First-principles data

| Compound | Space group | System | Functional | Remark | Result |
|---|---|---|---|---|---|
| NbW2S3Te2Se | Cm | - | HSE06+D3(BJ) | doubtful: it includes the strain energy of another functional's geometry | ΔH_mix relative to NbW₂S₃Te₃ (Cm) and NbW₂S₃Se₃ (Cm) 2.725 meV atom⁻¹ |
| Hf6B3N2 | C2/m | - | PBEsol | - | V/N 13.8 Å³ per atom |
| Fr₂Tl₃I₅ | #12 | (010)-oriented surface, 10.1 Å thin film | PET-MAD-S 1.6 (machine-learned potential) | - | surface energy γ 0.16 J/m^2 |
| NbNiSi₂ | #129 | (100)-oriented surface, 5.3 Å thin film | PBEsol | - | workfunction 4.67 eV |
| Pd₈CuSi₂ | #71 | - | r2SCAN | - | cell length a 3.961 Å; lattice constant b 6.903 Å; c-axis lattice parameter 11.55 Å; theoretical density 10.21 g/cc; mean nearest-neighbour distance 2.540 Å; min. internuclear distance 2.511 Å |
| LaAu₄ZnAl₂ | #166 | substitutional Sn impurity at the Zn site, site fraction 1/4 | r2SCAN+D3(BJ) | - | average DOS within approximately ±0.4 eV of the Fermi level 0.387 states/eV per atom |
| Z-phase TaCrN | P4/nmm | - | PBEsol | - | incompressibility 324 GPa |
| CuGeP₂ | #122 | (110)-oriented surface, 5.6 Å thin film | r2SCAN+D3(BJ) | - | theoretical E_gap 0.00 eV |
| SO₃ (sulfur(VI) oxide) | #14 | substitutional B impurity at the S site, site fraction 1/8 | HSE06 | - | theoretical largest eigenvalue gap in the neighborhood of the Fermi level 4.052 eV; theoretical E_LUMO − E_HOMO 2.337 eV; total magnetization of the cell 3 μB; largest single-site spin moment (m_max) 1.097 μB |
| Ti₂PtSi₂ | #127 | - | PET-MAD-S 1.6 (machine-learned potential) | - | isotropic shear modulus μ (Hill approximation) 93.49 GPa; modulus of elasticity (Hill average) 233.6 GPa; second-order elastic constant C11 320.0 GPa; second-order elastic constant C12 94.19 GPa; second-order elastic constant C13 113.5 GPa; second-order elastic constant C33 171.4 GPa |
| MgRh₂Zn₂ | #127 | (100)-oriented surface, 13.8 Å thin film | MS-PBEl | - | workfunction 4.19 eV |
| MnAuCuAl | #216 | (110)-oriented surface, 8.6 Å thin film | r2SCAN | doubtful | spin polarization near EF -17.68 % |